First-principles data

Q: What does r2SCAN+rVV10 give for rhombohedral Sr₆Cd₂As₂Te₅ in R3̄m, no. 166?
A: The net spin moment is 0.00 μB/atom.

Task: estimate the HSEsol result for spinel CdAl2S4 in Fd-3m.
Answer: E_f -1.14 eV/atom

Q: What does DFT-r2SCAN give for tetragonal Mn₅Ga₂Ge (manganese gallium germanide) in P4/mmm, no. 123?
A: The site magnetic moment (max.) is 3.76 Bohr magnetons, the saturation magnetization is 0.00 T, the abs(P(E_F)) is 0.00 % and the min(E_non-FM) − E_FM is -81 meV per magnetic atom.

Task: estimate the r2SCAN, with faces that a learned potential relaxed and DFT didn't result for orthorhombic NaPdF₃ (sodium palladium fluoride) in Pnma, no. 62.
Answer: E_f (5 nm NP, from slabs relaxed by MLIP, not DFT) -1.975 eV/atom

Task: estimate the DFT-r2SCAN result for monoclinic sodium ditungstate (Na₂W₂O₇) in P2₁/c, no. 14.
Answer: shear modulus of elasticity 27 GPa and elastic modulus (E) 68 GPa

Task: estimate the DFT-r2SCAN result for RbSc2SnO2 in P-3m1.
Answer: net spin moment 0.00 μB/atom

Q: What does DFT-r2SCAN give for the monoclinic Mn-Fe-Ga compound MnFe₃Ga (0 0 1) surface in P2₁/m, no. 11?
A: The work function is 4.09 eV.

Q: What does r2SCAN+rVV10 give for the (111) surface of Ag3SbTe4 in C2/m?
A: The work function is 4.72 eV.

Q: What does DFT-r2SCAN give for a (2 1 0) slab of cubic NiZnSi (nickel zinc silicide) in F4̄3m, no. 216 (no spin)?
A: The work function is 4.66 eV.

Q: What does DFT-HSE06 give for monoclinic Mg₃ZnBeTe₅ (magnesium zinc beryllium telluride) in P2₁, no. 4?
A: The theoretical E_gap is 3.25 eV.

Task: estimate the r2SCAN+U+rVV10 result for Cu3B2O6 in P-1 (along: 6 0 -1).
Answer: theoretical tensile strength 4.9 GPa and critical strain at the ideal tensile strength 15 %

Task: estimate the DFT-r2SCAN result for a neutral Tl-site vacancy (VTl) in trigonal TlScZr₂Se₆ (thallium scandium zirconium selenide) in P3̄1m, no. 162 (Tl-rich).
Answer: energy of formation 1.49 eV